Relaxed structures from a DFT study of these cases:
- the reaction MnH* + Cl* + H2(g) → MnH2* + HCl(g) at a top Mn atom (originally bonded to 5 Cl) on MnCl2(10-14)
- the reaction MnH2* → Mn vacancy + MnH2(g) at a top Mn atom (originally bonded to 5 Cl) on MnCl2(10-14)
- the reaction Mn* + 2 Cl* → Mn vacancy + MnCl2(g) at a top Mn atom (originally bonded to 5 Cl) on MnCl2(10-14)
- the reaction Mn* + 2 Cl* + 2 H2(g) → Mn vacancy + MnH2(g) + 2 HCl(g) at a top Mn atom (originally bonded to 5 Cl) on MnCl2(10-14)
- the etch reaction MnCl2(s) + 2 H2(g) → MnH2(g) + 2 HCl(g) of bulk MnCl2 (R-3m)
- a top Mn atom (originally bonded to 5 Cl) carrying 1 H (the surface has 1 Cl fewer) on MnCl2(10-14)
- a top Mn atom (originally bonded to 5 Cl) carrying 2 H (the surface has 2 Cl fewer) on MnCl2(10-14)

They can include metastable forms and reference structures, such as a clean host or a free molecule. Learned potentials proposed many of the starting structures, and made any amorphous part.

A slab (46 Cl, 2 H and 24 Mn atoms, net moment 120 μB), relaxed in r2SCAN+rVV10 with the first 18 atoms held:
72
Lattice="13.1473 0 0 5.2802 12.0403 0 0 0 27.5" pbc="T T F"
Cl 13.055 0.14 6
Cl 2.979 2.147 6
Cl 6.051 4.154 6
Cl 9.121 6.161 6
Cl 12.193 8.168 6
Cl 15.264 10.174 6
Cl 8.175 0.903 6.336
Cl 11.246 2.909 6.336
Cl 14.317 4.916 6.336
Cl 4.241 6.923 6.336
Cl 7.312 8.93 6.336
Cl 10.383 10.937 6.336
Mn 10.707 0.38 6.488
Mn 13.779 2.386 6.488
Mn 3.703 4.393 6.488
Mn 6.774 6.4 6.488
Mn 9.845 8.407 6.488
Mn 12.916 10.414 6.488
Mn 8.016 1.131 8.837
Mn 11.098 3.147 8.828
Mn 14.179 5.141 8.832
Mn 4.097 7.17 8.827
Mn 7.169 9.152 8.827
Cl 4.701 9.621 8.835
Cl 10.534 0.664 8.933
Cl 5.529 1.577 8.887
Cl 13.594 2.649 8.931
Cl 8.619 3.575 8.889
Cl 3.525 4.67 8.923
Cl 11.705 5.59 8.88
Cl 6.597 6.664 8.914
Cl 14.76 7.588 8.858
Cl 9.675 8.695 8.922
Cl 12.713 10.705 8.928
Mn 10.193 11.181 8.853
Cl 7.702 11.609 8.95
Cl 2.933 2.135 11.343
Cl 4.055 7.298 11.35
Cl 12.222 8.18 11.347
Cl 15.305 10.187 11.294
Cl 7.928 1.234 11.405
Mn 5.446 1.659 11.443
Cl 11.059 3.246 11.387
Mn 8.574 3.664 11.447
Cl 6.06 4.156 11.364
Cl 14.13 5.255 11.398
Mn 11.653 5.695 11.44
Cl 9.15 6.155 11.37
Mn 14.739 7.717 11.414
Cl 7.128 9.157 11.364
Mn 4.683 9.809 11.378
Cl 10.101 11.285 11.424
H 5.345 11.63 11.525
Mn 7.538 11.632 11.525
H 7.12 11.854 13.268
Mn 13.154 0.154 13.392
Mn 2.879 2.786 13.671
Mn 15.204 10.487 13.732
Mn 5.969 4.529 13.783
Mn 9.05 6.473 13.808
Mn 12.104 8.513 13.779
Cl 10.817 0.665 13.908
Cl 8.425 3.898 13.941
Cl 11.525 5.923 13.941
Cl 14.58 7.938 13.909
Cl 4.525 9.797 13.905
Cl 5.215 1.988 13.961
Cl 3.623 4.958 14.205
Cl 9.769 8.736 14.284
Cl 12.871 10.757 14.273
Cl 13.866 2.337 14.389
Cl 6.73 6.737 14.353

A slab (46 Cl, 2 H and 24 Mn atoms, net moment 120 μB), relaxed in r2SCAN+rVV10 with the first 18 atoms held:
72
Lattice="13.1473 0 0 5.2802 12.0403 0 0 0 27.5" pbc="T T F"
Cl 13.055 0.14 6
Cl 2.979 2.147 6
Cl 6.051 4.154 6
Cl 9.121 6.161 6
Cl 12.193 8.168 6
Cl 15.264 10.174 6
Cl 8.175 0.903 6.336
Cl 11.246 2.909 6.336
Cl 14.317 4.916 6.336
Cl 4.241 6.923 6.336
Cl 7.312 8.93 6.336
Cl 10.383 10.937 6.336
Mn 10.707 0.38 6.488
Mn 13.779 2.386 6.488
Mn 3.703 4.393 6.488
Mn 6.774 6.4 6.488
Mn 9.845 8.407 6.488
Mn 12.916 10.414 6.488
Mn 8.023 1.12 8.831
Mn 11.087 3.143 8.827
Mn 14.171 5.152 8.836
Mn 7.169 9.151 8.829
Mn 10.215 11.168 8.826
Cl 7.727 11.601 8.832
Cl 10.541 0.656 8.932
Cl 5.549 1.569 8.862
Cl 13.59 2.659 8.933
Cl 8.606 3.566 8.882
Cl 3.518 4.696 8.927
Cl 11.692 5.583 8.89
Cl 6.578 6.673 8.923
Mn 4.093 7.196 8.851
Cl 14.762 7.609 8.886
Cl 9.675 8.674 8.915
Cl 12.733 10.687 8.923
Cl 4.705 9.648 8.96
Cl 2.959 2.123 11.297
Cl 6.027 4.128 11.348
Cl 15.297 10.208 11.341
Cl 7.945 1.209 11.4
Mn 5.447 1.635 11.421
Cl 11.013 3.213 11.387
Mn 8.531 3.657 11.443
Cl 14.113 5.276 11.405
Mn 11.628 5.655 11.449
Cl 9.117 6.133 11.367
Cl 4.035 7.313 11.426
Mn 14.716 7.721 11.44
Cl 12.185 8.156 11.361
Cl 7.182 9.196 11.365
Cl 10.109 11.257 11.35
Mn 7.556 11.705 11.37
Mn 4.75 9.784 11.537
H 5.635 11.831 11.523
H 4.715 10.281 13.269
Mn 13.001 0.061 13.382
Mn 2.713 2.324 13.735
Mn 14.72 10.523 13.667
Mn 5.77 4.37 13.781
Mn 8.863 6.351 13.804
Mn 11.88 8.394 13.78
Cl 5.306 1.874 13.914
Cl 13.47 2.406 13.905
Cl 8.375 3.865 13.944
Cl 11.474 5.892 13.94
Cl 7.635 11.836 13.906
Cl 14.511 8.063 13.958
Cl 12.43 10.713 14.2
Cl 3.406 4.567 14.275
Cl 6.501 6.6 14.28
Cl 10.718 0.28 14.385
Cl 9.553 8.58 14.353

A slab (46 Cl, 2 H and 24 Mn atoms, net moment 120 μB), relaxed in r2SCAN+rVV10 with the first 18 atoms held:
72
Lattice="13.1473 0 0 5.2802 12.0403 0 0 0 27.5" pbc="T T F"
Cl 13.055 0.14 6
Cl 2.979 2.147 6
Cl 6.051 4.154 6
Cl 9.121 6.161 6
Cl 12.193 8.168 6
Cl 15.264 10.174 6
Cl 8.175 0.903 6.336
Cl 11.246 2.909 6.336
Cl 14.317 4.916 6.336
Cl 4.241 6.923 6.336
Cl 7.312 8.93 6.336
Cl 10.383 10.937 6.336
Mn 10.707 0.38 6.488
Mn 13.779 2.386 6.488
Mn 3.703 4.393 6.488
Mn 6.774 6.4 6.488
Mn 9.845 8.407 6.488
Mn 12.916 10.414 6.488
Mn 8.017 1.138 8.832
Mn 11.086 3.145 8.835
Mn 14.161 5.157 8.837
Mn 4.097 7.158 8.847
Mn 7.162 9.153 8.826
Mn 10.234 11.162 8.828
Cl 10.518 0.664 8.923
Cl 5.544 1.572 8.903
Cl 13.592 2.68 8.924
Cl 8.605 3.584 8.897
Cl 3.512 4.675 8.93
Cl 11.682 5.591 8.905
Cl 6.593 6.659 8.924
Cl 14.762 7.597 8.91
Cl 9.678 8.672 8.917
Cl 4.693 9.576 8.934
Cl 12.743 10.693 8.925
Cl 7.764 11.597 8.854
Cl 13.08 0.15 11.263
Cl 7.96 1.225 11.411
Cl 2.948 2.118 11.39
Cl 11.014 3.235 11.404
Cl 6.016 4.132 11.393
Cl 14.101 5.261 11.423
Cl 9.11 6.153 11.4
Cl 4.026 7.239 11.44
Cl 12.199 8.169 11.392
Cl 7.173 9.209 11.366
Cl 15.307 10.182 11.388
Cl 10.18 11.245 11.377
Mn 7.683 11.67 11.414
Mn 5.459 1.642 11.477
Mn 8.529 3.675 11.457
Mn 11.621 5.673 11.465
Mn 14.713 7.701 11.472
Mn 4.708 9.665 11.559
H 4.799 10.12 13.332
Mn 17.992 11.94 13.695
Mn 2.574 2.227 13.822
Mn 5.719 4.327 13.826
Mn 8.871 6.361 13.837
Mn 11.948 8.427 13.814
Mn 14.92 10.554 13.758
Cl 7.611 11.774 13.898
Cl 5.323 1.853 13.959
Cl 8.403 3.87 13.955
Cl 11.501 5.912 13.958
Cl 14.574 8.063 13.991
Cl 12.598 10.735 14.235
H 16.171 11.732 14.23
Cl 13.327 2.173 14.316
Cl 3.329 4.459 14.331
Cl 6.49 6.548 14.33
Cl 9.603 8.593 14.366

A molecule (2 H and 1 Mn atoms, net moment 5 μB), relaxed in r2SCAN+rVV10:
3
pbc="F F F"
Mn -0.002 0 0
H 0.097 1.366 0.964
H -0.095 -1.367 -0.964
